formula	symmetry	system	method	remark	residual (zero-temperature) resistivity [uOhm cm]	ρ_res/c (c = defect concentration) [μΩ cm per % of sites]
CoSi₂	No. 225	Pd randomly substituted for Co, mean over directions with stationary atoms, defect-to-lattice-site ratio 12.1:100, or 36% of the cobalt positions	r2SCAN + Kubo-Greenwood on PBEsol geometries	the extrapolation to zero broadening is over 20% unsure	13.4	1.1